Crystal & System & Functional & Result \\
\hline
Hf(OH)$_{3}$I + H$_{2}$O → Hf(OH)$_{4}$ + HI TS (protolysis, gas phase) & singlet path & ωB97X-D3(BJ) & Hf-I distance (breaking bond) 3.46 Å; Hf-I Mayer bond order (breaking bond) 0.18; H-O distance (breaking bond) 1.52 Å; H-O Mayer bond order (breaking bond) 0.16; Hf-O distance (forming bond) 2.03 Å; Hf-O Mayer bond order (forming bond) 0.78 \\
the transition state of the gas-phase protolysis HfI4 + CH3C(O)OH → Hf(CH3C(O)O)I3 + HI & singlet path & ωB97X-D3(BJ) & Hf-I distance (breaking bond) 2.97 Å; Hf-I Mayer bond order (breaking bond) 0.52; H-O distance (breaking bond) 1.36 Å; H-O Mayer bond order (breaking bond) 0.26; Hf-O distance (forming bond) 2.21 Å; Hf-O Mayer bond order (forming bond) 0.88 \\
gas-phase ligand exchange between Hf(N(CH$_{3}$)$_{2}$)4 and SiH$_{2}$I$_{2}$ giving Hf(N(CH$_{3}$)$_{2}$)3I and SiH$_{2}$IN(CH$_{3}$)$_{2}$ & - & ωB97X-D3(BJ) & Hf-I distance (new bond in the first product) 2.74 Å; Hf-I Mayer bond order (new bond in the first product) 0.99; Hirshfeld charge on the Hf in the first product 0.60 e; Si-N distance (new bond in the second product) 1.70 Å; Si-N Mayer bond order (new bond in the second product) 1.20; Hirshfeld charge on the Si in the second product 0.32 e \\